With DFT-r2SCAN, we obtain for Ca2F6Mg (P4_2/mnm, tetragonal) (600 K) a lattice thermal conductivity (a) of 2.7 W/(m K), a lattice thermal conductivity (b) of 2.7 W/(m K) and a lattice thermal conductivity (c) of 3.0 W/(m K).

With r2SCAN+rVV10, we obtain for Ba4In2Se5Te2 (P4/mbm, tetragonal) (300 K) a lattice thermal conductivity of 1.0 W/(m K), an isotopically pure lattice thermal conductivity of 1.0 W/(m K), a lattice thermal conductivity in 100 nm grains of 0.79 W/(m K), a lattice thermal diffusivity of 0.81 mm²/s, an isochoric heat capacity of 1.25 MJ/(m³ K) and a heat capacity weighted anharmonic linewidth percent of frequency of 1.8.

Calculations on InO4RhZn (Imma, orthorhombic) (300 K) with DFT-r2SCAN yield a lattice thermal conductivity (a) of 25 W/(m K), a lattice thermal conductivity (b) of 20 W/(m K) and a lattice thermal conductivity (c) of 20 W/(m K).

Calculations on Al2BiP (I-42d, tetragonal) (300 K) with r2SCAN+rVV10 yield a lattice thermal conductivity of 23 W/(m K), an isotopically pure lattice thermal conductivity of 23 W/(m K), a lattice thermal conductivity in 100 nm grains of 5.2 W/(m K), a lattice thermal diffusivity of 16 mm²/s, an isochoric heat capacity of 1.44 MJ/(m³ K) and a heat capacity weighted anharmonic linewidth percent of frequency of 0.55.

With DFT-r2SCAN, we obtain for LaOS (Cmce) (at 300 K) a lattice thermal conductivity (a) of 3.8 W/(m K), a lattice thermal conductivity (b) of 7.1 W/(m K) and a lattice thermal conductivity (c) of 6.9 W/(m K).

Calculations on AlGa2O6V (C2/c, monoclinic) (600 K) with r2SCAN+U yield a lattice thermal conductivity of 10 W/(m K), an isotopically pure lattice thermal conductivity of 10 W/(m K), a lattice thermal conductivity in 100 nm grains of 6.2 W/(m K), a lattice thermal diffusivity of 2.8 mm²/s, an isochoric heat capacity of 3.64 MJ/(m³ K) and a heat capacity weighted anharmonic linewidth percent of frequency of 1.8.

With r2SCAN+U, we obtain for nickel tantalate (P321, trigonal) (300 K) a lattice thermal conductivity of 7.6 W/(m K), an isotopically pure lattice thermal conductivity of 7.6 W/(m K), a lattice thermal conductivity in 100 nm grains of 4.2 W/(m K), a lattice thermal diffusivity of 2.7 mm²/s, an isochoric heat capacity of 2.84 MJ/(m³ K) and a heat capacity weighted anharmonic linewidth percent of frequency of 1.7.

With DFT-r2SCAN, we obtain for LaAgO2 (P63/mmc) (at 600 K) a lattice thermal conductivity (a) of 4.2 W/(m K), a lattice thermal conductivity (b) of 4.2 W/(m K) and a lattice thermal conductivity (c) of 5.7 W/(m K).

Calculations on Au2P4Sr (Fddd, orthorhombic) (300 K) with DFT-r2SCAN yield a lattice thermal conductivity of 2.5 W/(m K), an isotopically pure lattice thermal conductivity of 2.5 W/(m K), a lattice thermal conductivity in 100 nm grains of 2.2 W/(m K), a lattice thermal diffusivity of 1.5 mm²/s, an isochoric heat capacity of 1.66 MJ/(m³ K) and a heat capacity weighted anharmonic linewidth percent of frequency of 1.6.

Calculations on As4HfPd4TiZr (Pm, monoclinic) (300 K) with DFT-r2SCAN (remark: metallic, and in good metals electrons carry most of the heat; the lattice part leaves out scattering by electrons, so may be too high) yield a lattice thermal conductivity (a) of 2.4 W/(m K), a lattice thermal conductivity (b) of 3.1 W/(m K) and a lattice thermal conductivity (c) of 3.1 W/(m K).

With DFT-r2SCAN, we obtain for Li2MnS4Sn (Pc, monoclinic) (300 K) a lattice thermal conductivity (a) of 8.0 W/(m K), a lattice thermal conductivity (b) of 6.2 W/(m K) and a lattice thermal conductivity (c) of 7.0 W/(m K).

Calculations on SmCrO3 (Pnma) (at 600 K) with r2SCAN+U yield a lattice thermal conductivity of 4.5 W/(m K), an isotopically pure lattice thermal conductivity of 4.6 W/(m K), a lattice thermal conductivity in 100 nm grains of 3.1 W/(m K), a lattice thermal diffusivity of 1.3 mm²/s, an isochoric heat capacity of 3.40 MJ/(m³ K) and a heat capacity weighted anharmonic linewidth percent of frequency of 3.3.

With r2SCAN+U, we obtain for Ca3CoO6Rh (P-1, triclinic) (300 K) a lattice thermal conductivity (a) of 2.1 W/(m K), a lattice thermal conductivity (b) of 1.9 W/(m K) and a lattice thermal conductivity (c) of 1.8 W/(m K).

With DFT-r2SCAN, we obtain for durangite (AlAsFNaO4) (600 K) a lattice thermal conductivity of 3.2 W/(m K), an isotopically pure lattice thermal conductivity of 3.2 W/(m K), a lattice thermal conductivity in 100 nm grains of 2.9 W/(m K), a lattice thermal diffusivity of 0.95 mm²/s, an isochoric heat capacity of 3.39 MJ/(m³ K) and a heat capacity weighted anharmonic linewidth percent of frequency of 4.8.

Calculations on BRbS3 (P2_1/c, monoclinic) (300 K) with DFT-r2SCAN yield a lattice thermal conductivity (a) of 0.59 W/(m K), a lattice thermal conductivity (b) of 0.54 W/(m K) and a lattice thermal conductivity (c) of 1.8 W/(m K).

Calculations on K2PaSe3 (C2/m, monoclinic) (600 K) with r2SCAN+rVV10 yield a lattice thermal conductivity of 0.96 W/(m K), an isotopically pure lattice thermal conductivity of 0.96 W/(m K), a lattice thermal conductivity in 100 nm grains of 0.82 W/(m K), a lattice thermal diffusivity of 0.73 mm²/s, an isochoric heat capacity of 1.32 MJ/(m³ K) and a heat capacity weighted anharmonic linewidth percent of frequency of 4.5.